First-principles data

compound  space group  system  theory  remark  substitutional energy [eV]
InSSb  C2/m  Te_S center, substitution level 1/12  MACE-MPA-0+D3(BJ) (machine-learned potential)  -  0.77
Nb2S5Se3W2  P1  Te_Se center (site 3 of 3), substitution level 1/6  hybrid DFT (HSE06)  doubtful: it includes the strain energy of another functional's geometry  0.78
MgSn2  R32  In_Mg center, substitution level 1/8  DFT-PBEsol  -  0.16
In7P2As2Sb3  I-4m2  S substituting for Sb (site 1 of 2), 1 in 6  BLYP+D3  doubtful: it includes the strain energy of another functional's geometry  -0.55
MgO3Si post-perovskite  -  Sc_Mg center, substitution level 1/6  DFT (r2SCAN)  -  0.59
Al2O6W  P4_2/mnm  Ta_W center, substitution level 1/4  BEEF-vdW  doubtful: it includes the strain energy of another functional's geometry  -0.89
SrAl4O7  C2/c  Ta substituting for Al (site 2 of 2), 1 in 8  DFT (LDA)  doubtful: it includes the strain energy of another functional's geometry  4.25
GePRu2Y  I4mm  Cu_Ru center, substitution level 1/10  DFT (r2SCAN)  -  1.48